At the LDA level, AlNbO$_4$ (aluminium niobate) [Cmmm, #65] (+3% [001] uniaxial strain) shows a longest center-to-vertex distance in the Nb coordination polyhedron of 1.990 angstrom and an average lateral strain of -0.945 %.

According to PBE, CdZnSeS [Pmm2, #25] (-3% biaxial strain parallel to (001)) has a ΔE vs. the undeformed cell of 9.373 meV per atom and an average in-plane stress (tensile positive) of -1.961 GPa.

At the vdW-DF-cx level, PbSc$_2$B$_2$Se$_7$ [R32, #155] shows a calculated minimum vertical band gap of 1.950 eV.

At the LDA level, ordered AlP$_{0.5}$As$_{0.5}$ [P3m1, #156] (-1% biaxial strain parallel to (0001)) shows a calculated minimum vertical band gap of 2.058 eV.